Ta<sub>2</sub>Se<sub>3</sub> (2L); r²SCAN+rVV10; interfacial normal stiffness: 63.4 GPa/nm; interfacial shear stiffness: 14.6 GPa/nm; vertical gap between the layers' outermost atomic centres: 2.082 Å
CdInGaS<sub>4</sub> (2L); r²SCAN+rVV10; interfacial normal stiffness: 45.2 GPa/nm; interfacial shear stiffness: 8.8 GPa/nm; vertical gap between the layers' outermost atomic centres: 3.050 Å
ZnAs<sub>2</sub>O<sub>4</sub> (2L); r²SCAN+rVV10 (remark: this method failed a lab check: normal stiffness); interfacial normal stiffness: 85.1 GPa/nm
bilayer As<sub>2</sub>S<sub>3</sub> (space group 2); r²SCAN+rVV10 (remark: this method failed a lab check: normal stiffness); interfacial normal stiffness: 60.7 GPa/nm
bilayer InGaS3; r²SCAN+rVV10; interfacial normal stiffness: 44.4 GPa/nm; interfacial shear stiffness: 11.4 GPa/nm; vertical gap between the layers' outermost atomic centres: 2.497 Å
AlOCl (2L); r²SCAN+rVV10 (remark: this method failed a lab check: normal stiffness); interfacial normal stiffness: 47.6 GPa/nm
Ta<sub>3</sub>SiTe<sub>6</sub> (2L); r²SCAN+rVV10; interfacial normal stiffness: 61.7 GPa/nm; interfacial shear stiffness: 17.8 GPa/nm; vertical gap between the layers' outermost atomic centres: 3.312 Å
2L 1T-TaS<sub>2</sub>; r²SCAN+rVV10; interfacial normal stiffness: 72.8 GPa/nm; interfacial shear stiffness: 23.6 GPa/nm; vertical gap between the layers' outermost atomic centres: 2.938 Å
FeNiTe<sub>4</sub> (2L); r²SCAN+rVV10; interfacial normal stiffness: 99.1 GPa/nm; interfacial shear stiffness: 22.6 GPa/nm; vertical gap between the layers' outermost atomic centres: 2.824 Å
VNi<sub>2</sub>Te<sub>2</sub> (2L); r²SCAN+rVV10; interfacial normal stiffness: 57.4 GPa/nm; interfacial shear stiffness: 17.0 GPa/nm; vertical gap between the layers' outermost atomic centres: 3.388 Å
TaTcTe<sub>4</sub> (2L); r²SCAN+rVV10; interfacial normal stiffness: 39.8 GPa/nm; interfacial shear stiffness: 19.8 GPa/nm; vertical gap between the layers' outermost atomic centres: 2.832 Å
Mg<sub>2</sub>Ga<sub>2</sub>Se<sub>5</sub> (2L); r²SCAN+rVV10; interfacial normal stiffness: 38.4 GPa/nm; interfacial shear stiffness: 10.4 GPa/nm; vertical gap between the layers' outermost atomic centres: 3.272 Å
bilayer InSb2S4Cl; r²SCAN+rVV10 (remark: this method failed a lab check: normal stiffness); interfacial normal stiffness: 87.8 GPa/nm
bilayer VTe2; r²SCAN+rVV10; interfacial normal stiffness: 59.2 GPa/nm; interfacial shear stiffness: 25.5 GPa/nm; vertical gap between the layers' outermost atomic centres: 3.009 Å
CrCu<sub>2</sub>Se<sub>4</sub> (2L); r²SCAN+rVV10; interfacial normal stiffness: 63.3 GPa/nm; interfacial shear stiffness: 24.3 GPa/nm; vertical gap between the layers' outermost atomic centres: 2.500 Å
KC<sub>3</sub>H<sub>3</sub>O<sub>3</sub> (2L); r²SCAN+rVV10 (remark: this method failed a lab check: normal stiffness); interfacial normal stiffness: 30.6 GPa/nm